crystal & symmetry & method & result \\
\hline
BaNbRhAs2 & I-4m2 & DFT-r2SCAN & nearest neighbours (Nb–As) 2.55 Å; nearest neighbours (Rh–As) 2.55 Å; nearest neighbours (Ba–As) 3.45 Å \\
Ag$_{4}$ZrMg$_{3}$ & P4/mmm & DFT-r2SCAN & nearest neighbours (Mg–Ag) 2.84 Å; nearest neighbours (Zr–Ag) 3.01 Å \\
Y$_{3}$GeTe$_{2}$ & C2/c & r2SCAN+rVV10 & nearest neighbours (Y–Ge) 2.88 Å; nearest neighbours (Y–Te) 3.04 Å \\
Sc$_{2}$CuCsS$_{4}$ & Cmcm & DFT-r2SCAN & nearest neighbours (Cu–S) 2.27 Å; nearest neighbours (Sc–S) 2.56 Å; nearest neighbours (Cs–S) 3.23 Å \\
Cu$_{2}$RhBa$_{8}$ & C2/m & r2SCAN+rVV10 & nearest neighbours (Cu–Cu) 2.43 Å; nearest neighbours (Ba–Rh) 2.98 Å; nearest neighbours (Ba–Cu) 3.26 Å \\
CuTiGeAs & P4/nmm & DFT-r2SCAN & nearest neighbours (Cu–As) 2.50 Å; nearest neighbours (Ge–Ge) 2.55 Å; nearest neighbours (Ti–As) 2.69 Å \\
Au$_{2}$Sr$_{3}$ & P4/mbm & DFT-r2SCAN & nearest neighbours (Au–Au) 3.07 Å; nearest neighbours (Sr–Au) 3.30 Å \\
AsP$_{3}$ & R3m & r2SCAN+rVV10 & nearest neighbours (P–P) 2.28 Å; nearest neighbours (As–P) 2.34 Å \\
FeSc$_{3}$C$_{3}$ & Cmcm & DFT-r2SCAN & nearest neighbours (Fe–C) 1.79 Å; nearest neighbours (Sc–C) 2.20 Å \\
PaIn$_{3}$Y$_{3}$Se$_{8}$ & R$\bar{3}$m & r2SCAN+rVV10 & nearest neighbours (Y–Se) 2.86 Å; nearest neighbours (Pa–Se) 2.87 Å; nearest neighbours (In–Se) 3.25 Å \\
LuHoCs$_{2}$S$_{4}$ & P$\bar{3}$m1 & r2SCAN+rVV10 & nearest neighbours (Lu–S) 2.72 Å; nearest neighbours (Ho–S) 2.74 Å; nearest neighbours (Cs–S) 3.44 Å \\
V2Co4Ni3 & C2/m & DFT-r2SCAN & nearest neighbours (Co–Co) 2.45 Å; nearest neighbours (Co–Ni) 2.47 Å; nearest neighbours (V–Co) 2.48 Å \\
GaZn$_{2}$Ag$_{3}$ & Cmcm & DFT-r2SCAN & nearest neighbours (Zn–Zn) 2.51 Å; nearest neighbours (Ag–Zn) 2.71 Å; nearest neighbours (Zn–Ga) 2.75 Å; nearest neighbours (Ag–Ga) 2.77 Å \\
SnNiMg$_{14}$ & Amm2 & DFT-r2SCAN & nearest neighbours (Mg–Ni) 2.91 Å; nearest neighbours (Mg–Sn) 2.98 Å; nearest neighbours (Mg–Mg) 3.00 Å \\
FrTe3Se & P-1 & r2SCAN+rVV10 & nearest neighbours (Te–Se) 2.61 Å; nearest neighbours (Te–Te) 2.78 Å; nearest neighbours (Fr–Se) 3.68 Å \\
Ta4C2PS & P-6m2 & DFT-r2SCAN & nearest neighbours (Ta–C) 2.18 Å; nearest neighbours (Ta–P) 2.57 Å; nearest neighbours (Ta–S) 2.62 Å \\
Pd$_{2}$Sr$_{3}$RaO$_{4}$F$_{4}$ & P4mm & DFT-r2SCAN & nearest neighbours (Pd–O) 2.04 Å; nearest neighbours (Sr–F) 2.48 Å; nearest neighbours (Ra–F) 2.69 Å \\
PbRa$_{4}$O$_{5}$ & I4 & DFT-r2SCAN & nearest neighbours (Pb–O) 2.14 Å; nearest neighbours (Ra–O) 2.76 Å \\
PaNaP$_{2}$ & R$\bar{3}$m & DFT-r2SCAN & nearest neighbours (Pa–P) 2.76 Å; nearest neighbours (Na–P) 3.06 Å \\
Rh$_{6}$Zr$_{2}$C & Fm$\bar{3}$m & DFT-r2SCAN & nearest neighbours (Rh–C) 2.03 Å; nearest neighbours (Zr–Rh) 2.83 Å \\
PtZnY$_{2}$O$_{6}$ & P2$_{1}$/c & DFT-r2SCAN & nearest neighbours (Pt–O) 2.02 Å; nearest neighbours (Zn–O) 2.06 Å; nearest neighbours (Y–O) 2.24 Å \\
Y$_{7}$La$_{5}$ & C2/m & DFT-r2SCAN & nearest neighbours (La–Y) 3.61 Å \\
BaLa2Zn6 & P6/mmm & DFT-r2SCAN & nearest neighbours (Zn–Zn) 2.57 Å; nearest neighbours (La–Zn) 3.29 Å; nearest neighbours (Ba–Zn) 3.36 Å \\
ZnZrSc$_{2}$ & P4mm & DFT-r2SCAN & nearest neighbours (Sc–Zn) 2.87 Å; nearest neighbours (Zr–Zn) 2.93 Å; nearest neighbours (Sc–Zr) 3.17 Å \\